Computed values

At the r²SCAN level, CdBeSe2 in I-42d shows a Be–Se nearest-neighbor distance of 2.25 angstrom and a Cd–Se nearest-neighbor distance of 2.65 angstrom.
According to r²SCAN, AgMgCr4Se8 in F-43m has a highest phonon frequency ω_max of 292 cm⁻¹, an average phonon frequency of 169 cm⁻¹, a Debye temperature ΘD based on the mean phonon frequency ⟨ω⟩ of 325 K, a largest gap in the vibrational density of states (VDOS) of 14 cm⁻¹, a zero-point vibrational energy of 31.5 meV/atom and a specific isochoric heat capacity cv at T = 298 K of 0.337 J/g·K.
At the HSE06 with spin–orbit coupling level, holes in C14H12CdN8S2 in P-1 shows a Seebeck coefficient at 600 K and a carrier concentration of 1e+18 cm⁻³ of 667 μV K⁻¹, a Seebeck coefficient at 600 K and a carrier concentration of 1e+19 cm⁻³ of 468 μV K⁻¹, a Seebeck coefficient at 600 K and a carrier concentration of 1e+20 cm⁻³ of 270 μV K⁻¹ and a Seebeck coefficient at 600 K and a carrier concentration of 1e+21 cm⁻³ of 70 μV K⁻¹.
According to r²SCAN, NaTm(SO4)2 in P21/m has a specific isochoric heat capacity cv at T = 298 K of 0.513 J/g·K.